Calculated properties

Crystal & Space group & Case & Theory & Result \\
\hline
(110) BaPdCuGa$_2$ surface & P4/nmm & 10.9 Å slab & r2SCAN+SOC & N(E) within ~0.2 eV of E$_F$ 0.500 states/eV per atom \\
(100) V$_7$Pt surface & I4/mmm & 6.3 Å slab & TASK & N(E) within ~0.2 eV of E$_F$ 1.186 states/eV per atom \\
RbMgCrBr$_6$ & P312 & - & PBEsol+DMFT & maximum PM-phase persistent d-shell moment 3.163 μB; largest unscreened (instantaneous) d-shell local moment 3.330 μB \\
Hf2TaSnS8 & P3m1 & Ti substituting for Hf (site 2 of 2), 1 in 8 & rVV10 & N(E) within ~0.4 eV of E$_F$ 0.238 states/eV per atom \\
SrPdSb & - & film, in (11$\bar{2}$0) orientation,, ~9 Å thick, indexed on the ordered crystal's axes, outermost Sb replaced by Bi & DFT (LDA) & work function φ 4.10 eV \\
Au2Al & Cmc21 & neutral Au vacancy (9-fold site), 36-atom cell & DFT (r2SCAN) & N(E) within ~0.4 eV of E$_F$ 0.278 states/eV per atom \\
Ti6Bi2N & - & (0001) film, about 14 Å thick (on the ordered crystal's own axes) & DFT (LDA) & N(E) within ~0.2 eV of E$_F$ 1.249 states/eV per atom \\
Hf$_2$ZrS$_2$Se$_4$ & - & neutral S$_{Se}$ defect (next to 2 Hf and 1 Zr) in a sheet, supercell size: 27 atoms & DFT (r2SCAN) & ionization energy 6.17 eV \\